First-principles data

- AgBSe2 [C2/m]: PET-OMat-S (machine-learned potential) ΔEf -0.1 eV/atom
- SnGeTiO6 [P312], on the lattice of SnGeSiO6: PBEsol minimum optical phonon frequency ω_min at the Γ point (imaginary modes negative) 105.0 cm⁻¹